{"compound": "HfZrO4", "space_group": "Pc", "system": "interstitial H next to interstitial O, polar orthorhombic phase, Hf and Zr in alternate (001) planes, charge +1, at a 3-fold site of O, C1 symmetry, local vibrational mode: the 4th highest of 4, a bend or wag of H across its bond to O", "method": "r²SCAN", "remark": "may lie within the host's longitudinal optical band", "harmonic wavenumber [cm⁻¹]": 816}
{"compound": "low quartz (silicon(IV) oxide)", "system": "osmium-on-silicon substitution (OsSi), charge +1, spin 1/2, about C2 symmetry, nucleus: O with 1 Si at 1.67 Å and 1 Os at 1.80 Å, 1.8 Å from the atom with the most spin, mean of 2 alike", "method": "DD-PBE0 on HSE06 geometries", "isotropic hyperfine parameter a for ¹⁷O [MHz]": -7.46, "A_dip(¹⁷O) (A∥ = A_iso + 2A_dip) [MHz]": -15.3, "¹⁷O quadrupole coupling constant [MHz]": -5.63, "∫(ρ↑ − ρ↓) dV over the atom's Voronoi cell [electrons]": 0.076}